First-principles data

the gas-phase reaction Ti(CH2tBu)(NMe2)3 → Ti(NMe2)3 + CH2tBu
functional: a collision-limit estimate on r2SCAN-D4//PBE0-D3(BJ)
remark: not checked against measurements
maximum possible log10 k∞ at 200 °C, k∞ in s⁻¹: -6.7
maximum possible log10 k∞ at 300 °C, k∞ in s⁻¹: -1.9
maximum possible log10 k∞ at 400 °C, k∞ in s⁻¹: 1.4

gas-phase reaction GeMe(OMe)3 → Ge(OMe)3 + Me
functional: a collision-limit estimate on CCSD(T)//PBE0-D3(BJ)
remark: not checked against measurements
maximum possible log10 k∞ at 200 °C, k∞ in s⁻¹: -20.1
maximum possible log10 k∞ at 300 °C, k∞ in s⁻¹: -13.5
maximum possible log10 k∞ at 400 °C, k∞ in s⁻¹: -8.8

gas-phase reaction Ti(NMe2)3(StBu) → Ti(NMe2)3 + StBu
functional: a collision-limit estimate on ωB97M(2)//PBE0-D3(BJ)
remark: not checked against measurements
maximum possible log10 k∞ at 200 °C, k∞ in s⁻¹: -18.4
maximum possible log10 k∞ at 300 °C, k∞ in s⁻¹: -11.7
maximum possible log10 k∞ at 400 °C, k∞ in s⁻¹: -7.0

gas-phase reaction IrCl(PF3)2 → Ir(PF3)2 + Cl
functional: a collision-limit estimate on r2SCAN-D4//PBE0-D3(BJ)
remark: not checked against measurements
maximum possible log10 k∞ at 200 °C, k∞ in s⁻¹: -30.9
maximum possible log10 k∞ at 300 °C, k∞ in s⁻¹: -22.4
maximum possible log10 k∞ at 400 °C, k∞ in s⁻¹: -16.4

gas-phase reaction SiH3(Me-amd) → SiH3 + Me-amd, Me-amd: N,N'-dimethylacetamidinato
functional: a collision-limit estimate on ωB97M(2)//PBE0-D3(BJ)
remark: not checked against measurements
maximum possible log10 k∞ at 200 °C, k∞ in s⁻¹: -24.2
maximum possible log10 k∞ at 300 °C, k∞ in s⁻¹: -16.7
maximum possible log10 k∞ at 400 °C, k∞ in s⁻¹: -11.4

gas-phase reaction [V(OH)4]2 → 2 V(OH)4
functional: a collision-limit estimate on PBE0-D3(BJ)
remark: not checked against measurements; a ground state's spin is unsure
maximum possible log10 k∞ at 200 °C, k∞ in s⁻¹: 10.8
maximum possible log10 k∞ at 300 °C, k∞ in s⁻¹: 12.5

gas-phase reaction InCl2(StBu) → InCl2 + StBu
functional: a collision-limit estimate on CCSD(T)//PBE0-D3(BJ)
remark: not checked against measurements
maximum possible log10 k∞ at 200 °C, k∞ in s⁻¹: -11.8
maximum possible log10 k∞ at 300 °C, k∞ in s⁻¹: -6.3
maximum possible log10 k∞ at 400 °C, k∞ in s⁻¹: -2.4

gas-phase reaction VI4 → VI3 + I
functional: a collision-limit estimate on PBE0-D3(BJ)
remark: not checked against measurements
maximum possible log10 k∞ at 200 °C, k∞ in s⁻¹: -1.1
maximum possible log10 k∞ at 300 °C, k∞ in s⁻¹: 2.1
maximum possible log10 k∞ at 400 °C, k∞ in s⁻¹: 4.4

the gas-phase reaction InMe3(thf) → InMe3 + THF, thf: tetrahydrofuran
functional: a collision-limit estimate on PBE0-D3(BJ)
remark: not checked against measurements; at the collision or kT/h limit
maximum possible log10 k∞ at 300 °C, k∞ in s⁻¹: 13.1

the gas-phase reaction ZnMe(SiCl3) → ZnMe + SiCl3
functional: a collision-limit estimate on CCSD(T)//PBE0-D3(BJ)
remark: not checked against measurements
maximum possible log10 k∞ at 200 °C, k∞ in s⁻¹: -15.7
maximum possible log10 k∞ at 300 °C, k∞ in s⁻¹: -9.7
maximum possible log10 k∞ at 400 °C, k∞ in s⁻¹: -5.5

the gas-phase reaction BMe2(Me-amd) → BMe2 + Me-amd, Me-amd: N,N'-dimethylacetamidinato
functional: a collision-limit estimate on CCSD(T)//PBE0-D3(BJ)
remark: not checked against measurements; the program warned about an electronic state
maximum possible log10 k∞ at 200 °C, k∞ in s⁻¹: -36.9
maximum possible log10 k∞ at 300 °C, k∞ in s⁻¹: -26.9
maximum possible log10 k∞ at 400 °C, k∞ in s⁻¹: -19.9

gas-phase reaction Mo(OEt)6 → Mo(OEt)5 + OEt
functional: a collision-limit estimate on ωB97M-V//PBE0-D3(BJ)
remark: not checked against measurements
maximum possible log10 k∞ at 200 °C, k∞ in s⁻¹: -0.8
maximum possible log10 k∞ at 300 °C, k∞ in s⁻¹: 3.0
maximum possible log10 k∞ at 400 °C, k∞ in s⁻¹: 5.7

the gas-phase reaction ZrCp(OiPr)3 → ZrCp(OiPr)2 + OiPr
functional: a collision-limit estimate on r2SCAN-D4//PBE0-D3(BJ)
remark: not checked against measurements
maximum possible log10 k∞ at 200 °C, k∞ in s⁻¹: -27.5
maximum possible log10 k∞ at 300 °C, k∞ in s⁻¹: -19.2
maximum possible log10 k∞ at 400 °C, k∞ in s⁻¹: -13.3

gas-phase reaction In(CF3)Cl2 → In(CF3)Cl + Cl
functional: a collision-limit estimate on r2SCAN-D4//PBE0-D3(BJ)
remark: not checked against measurements
maximum possible log10 k∞ at 200 °C, k∞ in s⁻¹: -22.8
maximum possible log10 k∞ at 300 °C, k∞ in s⁻¹: -15.9
maximum possible log10 k∞ at 400 °C, k∞ in s⁻¹: -11.1

gas-phase reaction V(tBu)Cl3 → VCl3 + tBu
functional: a collision-limit estimate on ωB97M(2)//PBE0-D3(BJ)
remark: not checked against measurements
maximum possible log10 k∞ at 200 °C, k∞ in s⁻¹: -0.6
maximum possible log10 k∞ at 300 °C, k∞ in s⁻¹: 2.9
maximum possible log10 k∞ at 400 °C, k∞ in s⁻¹: 5.4

gas-phase reaction Zn(NMe2)(OiPr) → Zn(OiPr) + NMe2
functional: a collision-limit estimate on ωB97M(2)//PBE0-D3(BJ)
remark: not checked against measurements
maximum possible log10 k∞ at 200 °C, k∞ in s⁻¹: -13.0
maximum possible log10 k∞ at 300 °C, k∞ in s⁻¹: -7.4
maximum possible log10 k∞ at 400 °C, k∞ in s⁻¹: -3.5

gas-phase reaction SnCl3(NiPr2) → SnCl3 + NiPr2
functional: a collision-limit estimate on CCSD(T)//PBE0-D3(BJ)
remark: not checked against measurements
maximum possible log10 k∞ at 200 °C, k∞ in s⁻¹: -8.3
maximum possible log10 k∞ at 300 °C, k∞ in s⁻¹: -3.4
maximum possible log10 k∞ at 400 °C, k∞ in s⁻¹: 0.1

the gas-phase reaction ZnH(OtBu) → Zn(OtBu) + H
functional: a collision-limit estimate on ωB97M-V//PBE0-D3(BJ)
remark: not checked against measurements
maximum possible log10 k∞ at 200 °C, k∞ in s⁻¹: -21.3
maximum possible log10 k∞ at 300 °C, k∞ in s⁻¹: -14.7
maximum possible log10 k∞ at 400 °C, k∞ in s⁻¹: -10.1

gas-phase reaction MoCl2 → MoCl + Cl
functional: a collision-limit estimate on ωB97M-V//PBE0-D3(BJ)
remark: not checked against measurements
maximum possible log10 k∞ at 200 °C, k∞ in s⁻¹: -26.7
maximum possible log10 k∞ at 300 °C, k∞ in s⁻¹: -19.3
maximum possible log10 k∞ at 400 °C, k∞ in s⁻¹: -14.1

the gas-phase reaction Pd(dmp)2 → Pd(dmp) + dmp, dmp: 3-dimethylaminopropyl
functional: a collision-limit estimate on CCSD(T)//PBE0-D3(BJ)
remark: not checked against measurements
maximum possible log10 k∞ at 200 °C, k∞ in s⁻¹: -17.4
maximum possible log10 k∞ at 300 °C, k∞ in s⁻¹: -10.4
maximum possible log10 k∞ at 400 °C, k∞ in s⁻¹: -5.4

the gas-phase reaction MoCl(NMe2)4 → MoCl(NMe2)3 + NMe2
functional: a collision-limit estimate on PBE0-D3(BJ)
remark: not checked against measurements
maximum possible log10 k∞ at 200 °C, k∞ in s⁻¹: -0.1
maximum possible log10 k∞ at 300 °C, k∞ in s⁻¹: 3.2
maximum possible log10 k∞ at 400 °C, k∞ in s⁻¹: 5.5

gas-phase reaction [GaMe2Br]2 → 2 GaMe2Br
functional: a collision-limit estimate on ωB97M(2)//PBE0-D3(BJ)
remark: not checked against measurements
maximum possible log10 k∞ at 200 °C, k∞ in s⁻¹: 7.9
maximum possible log10 k∞ at 300 °C, k∞ in s⁻¹: 9.8
maximum possible log10 k∞ at 400 °C, k∞ in s⁻¹: 11.2

gas-phase reaction Ti(NMe2)3(NSi2H6) → Ti(NMe2)3 + NSi2H6, NSi2H6: disilylamido
functional: a collision-limit estimate on ωB97M-V//PBE0-D3(BJ)
remark: not checked against measurements; unsure, as CCSD(T) disagrees
maximum possible log10 k∞ at 200 °C, k∞ in s⁻¹: -25.8
maximum possible log10 k∞ at 300 °C, k∞ in s⁻¹: -17.8
maximum possible log10 k∞ at 400 °C, k∞ in s⁻¹: -12.3

gas-phase reaction GeF4(PMe3) → GeF4 + PMe3
functional: a collision-limit estimate on PBE0-D3(BJ)
remark: not checked against measurements
maximum possible log10 k∞ at 200 °C, k∞ in s⁻¹: 8.4
maximum possible log10 k∞ at 300 °C, k∞ in s⁻¹: 10.0
maximum possible log10 k∞ at 400 °C, k∞ in s⁻¹: 11.2